Calculated properties

crystal; symmetry; system; method; remark; result
rock-salt titanium carbide; -; carbon–titanium anti-site defect pair, charge: 0; r2SCAN meta-GGA; ends as another defect, in which an exchanged atom lies far from the site that it was given; energy to exchange two nearby atoms 13.93 eV
AsSe2; No. 5; F substitutional on Se (F_Se), site 4c at 0.17 0.79 0.85; r2SCAN+rVV10 with HSE06 band edges; further charges may be stable; "transition level above valence band (+1/-1) 1.00 eV; transition level below conduction band (+1/-1) 0.76 eV"